Simulation summary

Within PET-OMAD-S (machine-learned potential), SrMoSe4 [I41/a] is found to have a softest optical mode frequency at q = 0 (negative if unstable) of 14.69 cm⁻¹.
Within PBE, L12 Ir₃Zr is found to have a c44 of 201.4 GPa, a Voigt-Reuss-Hill Poisson ratio ν_VRH of 0.261, a polycrystalline longitudinal sound velocity of 5.183 km/s, a S-wave velocity of the polycrystalline material of 2.946 km/s and a Debye temperature from elastic constants of 389.9 K.